At the DFT-r2SCAN level, monoclinic Ca2Pt2In3 (space group C2/m) shows a states at the Fermi level of 0.34 per eV per atom.
At the DFT-r2SCAN level, tetragonal Rb3Pa2H2O5 (space group I4/mmm) shows a states at the Fermi level of 0.87 per eV per atom.
According to DFT-r2SCAN, rhombohedral NaEuS2 (space group R-3m) has a states at the Fermi level of 0.63 per eV per atom.
At the r2SCAN+U level, cubic Mn7O12 (space group Im-3) shows a states at the Fermi level of 0.22 per eV per atom.
According to r2SCAN+rVV10, tetragonal La5GeS4 (space group I4/m) has a states at the Fermi level of 0.44 per eV per atom.
According to DFT-r2SCAN, orthorhombic Co2PdPt (space group Cmmm) has a states at the Fermi level of 0.73 per eV per atom.
At the DFT-r2SCAN level, Mg3Zn2Ga4 (space group C2/m) shows a states at the Fermi level of 0.25 per eV per atom.
At the DFT-r2SCAN level, tetragonal SrPdAs (space group I4_1md) shows a states at the Fermi level of 0.39 per eV per atom.
At the DFT-r2SCAN level, tetragonal Ba2Pd4InAs3 (space group P-4m2) shows a states at the Fermi level of 0.60 per eV per atom.
At the DFT-r2SCAN level, orthorhombic Y7Ga3N2 (space group Cmmm) shows a states at the Fermi level of 0.35 per eV per atom.
According to DFT-r2SCAN, LaAu4Al8Ge (space group I4/mmm) has a states at the Fermi level of 0.24 per eV per atom.
At the DFT-r2SCAN level, cubic YbAs (space group Fm-3m) shows a states at the Fermi level of 2.26 per eV per atom.